DFT results

* •Ga≡As3 defect near the Al2O3/In0.5Ga0.5As(110) interface, 1.2 Å into the In0.5Ga0.5As from interface 1, the upper (110) face of In0.5Ga0.5As against Al2O3, total charge 0, reaction: Ga• + H2 → Ga-H + H: r²SCAN + harmonic transition-state theory (remark: one path at one site in one model; the released atom ends up bonded, not free; only H's modes are counted; no tunnelling; not checked against measurements) KIE (kH/kD) of the forward reaction at 125 °C 4.4, KIE (kH/kD) of the forward reaction at 400 °C 2.8
* near-interface N dangling bond with mixed back bonds (two Ga, one Al) for Si3N4 on polar-oriented Al0.25Ga0.75N, 0.9 Å into the Al0.25Ga0.75N from interface 2, the N face, (000-1), of Al0.25Ga0.75N against Si3N4, total charge 0, reaction: N-H + H′2 → N-H′ + HH′: r²SCAN + harmonic transition-state theory (remark: one path at one site in one model; only H's modes are counted; no tunnelling; not checked against measurements) KIE (kH/kD) of the forward reaction at 125 °C 3.5, KIE (kH/kD) of the forward reaction at 400 °C 2.8, H/D KIE for the reverse step at 125 °C 3.5, H/D KIE for the reverse step at 400 °C 2.8
* a Ga dangling bond (backed by three N) near the interface of Al2SiO5 on GaN(0001), 0.9 Å into the GaN from interface 1, the Ga face, (0001), of GaN against Al2SiO5, total charge 0, reaction: Ga-H + H′2 → Ga-H′ + HH′: r²SCAN + harmonic transition-state theory (remark: one path at one site in one model; only H's modes are counted; no tunnelling; not checked against measurements) KIE (kH/kD) of the forward reaction at 125 °C 2.3, KIE (kH/kD) of the forward reaction at 400 °C 2.0, H/D KIE for the reverse step at 125 °C 2.4, H/D KIE for the reverse step at 400 °C 2.0
* non-defect Al-O bond near the interface of a-SiO2 covered by a-Al2O3, 0.6 Å into the amorphous Al2O3 from interface 1, total charge 0, reaction: among the atoms of Al-O + HF, a step that breaks Al-O, Al-O, Al-F and O-H and forms Al-F, Al-F, O-H and O-H: r²SCAN + harmonic transition-state theory (remark: one path at one site in one model; a more direct path may be much lower; only H's modes are counted; no tunnelling; not checked against measurements) KIE (kH/kD) of the forward reaction at 125 °C 1.3, KIE (kH/kD) of the forward reaction at 400 °C 1.3, H/D KIE for the reverse step at 125 °C 1.0, H/D KIE for the reverse step at 400 °C 1.1
* missing O atom near the interface of a HfSiO4 film on Si(001), 2.7 Å into the amorphous HfSiO4 from interface 1, the upper (001) face of Si against HfSiO4, total charge +1, reaction: H in the O vacancy → the vacancy + H on a nearby anion: r²SCAN + harmonic transition-state theory (remark: one path at one site in one model; only H's modes are counted; no tunnelling; not checked against measurements) KIE (kH/kD) of the forward reaction at 125 °C 0.8, KIE (kH/kD) of the forward reaction at 400 °C 1.0
* vacant O site near the interface of SiO2 on both polar faces of GaN, 1.1 Å into the amorphous SiO2 from interface 2, the N face, (000-1), of GaN against SiO2, total charge 0, reaction: Si-Si + HF → Si-F + H-Si: r²SCAN + harmonic transition-state theory (remark: one path at one site in one model; more than one step, with one saddle converged; only H's modes are counted; no tunnelling; not checked against measurements) KIE (kH/kD) of the forward reaction at 125 °C 3.9, KIE (kH/kD) of the forward reaction at 400 °C 2.4, H/D KIE for the reverse step at 125 °C 2.8, H/D KIE for the reverse step at 400 °C 2.0
* SiO2 on Si0.5Ge0.5(001) pseudomorphic to Si, Si dangling bond (backed by two Si and one Ge, a centre of the Pb family) near the interface, 0.9 Å into the Si0.5Ge0.5 from interface 1, total charge 0, reaction: Si-F + H2O → Si-OH + HF: r²SCAN + harmonic transition-state theory (remark: one path at one site in one model; the reactants have a lower arrangement; only H's modes are counted, with one too many at the saddle; no tunnelling; not checked against measurements) KIE (kH/kD) of the forward reaction at 125 °C 2.3, KIE (kH/kD) of the forward reaction at 400 °C 1.6
* vacant O site near the interface of SiO2 on both polar faces of Al0.25Ga0.75N, 1.1 Å into the amorphous SiO2 from interface 2, the N face, (000-1), of Al0.25Ga0.75N against SiO2, total charge 0, reaction: Si-Si + H2O → Si-OH + H-Si: r²SCAN + harmonic transition-state theory (remark: one path at one site in one model; the bonds that change differ from those named; an end point may not be fully relaxed; more than one step, with one saddle converged; the reactants have a lower arrangement; only H's modes are counted, with one too many at the saddle; no tunnelling; not checked against measurements) KIE (kH/kD) of the forward reaction at 125 °C 1.7, KIE (kH/kD) of the forward reaction at 400 °C 1.4
* unsaturated bond on a Si atom bonded to three O atoms, close to the interface of SiO2 on Si0.75Ge0.25(110) strained to match Si, 4.3 Å into the amorphous SiO2 from interface 2, total charge 0, reaction: Si• + HCl → Si-Cl + H: r²SCAN + harmonic transition-state theory (remark: one path at one site in one model; an end point may not be fully relaxed; a higher saddle may be missing; only H's modes are counted, with one too many at the saddle; no tunnelling; not checked against measurements) KIE (kH/kD) of the forward reaction at 125 °C 1.0, KIE (kH/kD) of the forward reaction at 400 °C 1.0, H/D KIE for the reverse step at 125 °C 0.3, H/D KIE for the reverse step at 400 °C 0.6
* an O dangling bond (backed by one Si) near the interface of amorphous SiO2 on monolayer MoS2, 2.4 Å into the amorphous SiO2 from interface 2, total charge 0, reaction: O-H → bare O + H on a nearby anion: r²SCAN+rVV10 + harmonic transition-state theory (remark: one path at one site in one model; only H's modes are counted; no tunnelling; not checked against measurements) KIE (kH/kD) of the forward reaction at 125 °C 3.0, KIE (kH/kD) of the forward reaction at 400 °C 2.2, H/D KIE for the reverse step at 125 °C 3.0, H/D KIE for the reverse step at 400 °C 2.1
* normal Ge-Ge bond close to the Ge(001)/GeO2 interface in model 2, 0.0 Å into the Ge from interface 1, total charge 0, reaction: Ge-Ge + H2 → Ge-H + H-Ge: r²SCAN + harmonic transition-state theory (remark: one path at one site in one model; only H's modes are counted; no tunnelling; not checked against measurements) KIE (kH/kD) of the forward reaction at 125 °C 2.8, KIE (kH/kD) of the forward reaction at 400 °C 2.3, H/D KIE for the reverse step at 125 °C 2.2, H/D KIE for the reverse step at 400 °C 1.7
* near-interface O vacancy in the nitrided SiO2/4H-SiC system on the polar (0001) and (000-1) faces, 5.6 Å into the amorphous SiO2 from interface 1, the Si face, (0001), of 4H-SiC against nitrided SiO2, total charge 0, reaction: Si-Si + H2O → Si-OH + H-Si: r²SCAN + harmonic transition-state theory (remark: one path at one site in one model; may include a change elsewhere in the stack; only H's modes are counted, with one too many at the saddle; no tunnelling; not checked against measurements) KIE (kH/kD) of the forward reaction at 125 °C 1.4, KIE (kH/kD) of the forward reaction at 400 °C 1.2, H/D KIE for the reverse step at 125 °C 0.7, H/D KIE for the reverse step at 400 °C 0.9
* a Si dangling bond (backed by two Si and one O) near the interface of SiO2 on Si(001), 1.2 Å into the Si from interface 1, total charge 0, reaction: Si-H → bare Si + H on a nearby anion: r²SCAN + harmonic transition-state theory (remark: one path at one site in one model; only H's modes are counted; no tunnelling; the same calculation in HSE06 missed its lab check) KIE (kH/kD) of the forward reaction at 125 °C 2.4, KIE (kH/kD) of the forward reaction at 400 °C 1.8
* normal Hf-O bond near the interface of (001) monoclinic HfO2 on amorphous SiO2, 0.1 Å into the monoclinic HfO2 from interface 2, total charge 0, reaction: among the atoms of Hf-O + H2, a step that breaks Si-O and H-H and forms Si-H, Si-O and O-H: r²SCAN + harmonic transition-state theory (remark: one path at one site in one model; a more direct path may be much lower; only H's modes are counted; no tunnelling; not checked against measurements) KIE (kH/kD) of the forward reaction at 125 °C 1.1, KIE (kH/kD) of the forward reaction at 400 °C 1.5, H/D KIE for the reverse step at 125 °C 2.9, H/D KIE for the reverse step at 400 °C 2.0